First-principles data

According to r²SCAN, Hg2Zn2SSeTe2 (Pmm2) has a mixing enthalpy with respect to P-4m2 Zn4SSeTe2 and P-4m2 Hg4SSeTe2 of 15.06 meV/atom.